ScTi$_{2}$O$_{5}$ in Cc, no. 9
functional: r²SCAN+U
maximum local moment m$_{max}$: 0.62 Bohr magnetons
saturation magnetic polarisation J$_{s}$: 0.13 T
magnetic energy difference ΔE = E$_{other}$ − E$_{FM}$ (lowest-energy other order): 1 meV per magnetic atom

MnIr2Al4 in Immm
functional: r2SCAN
maximum local moment m$_{max}$: 3.38 Bohr magnetons
saturation magnetic polarisation J$_{s}$: 0.00 T
spin polarization ratio at the Fermi energy (absolute value): 0.00 %
magnetic energy difference ΔE = E$_{other}$ − E$_{FM}$ (lowest-energy other order): -156 meV per magnetic atom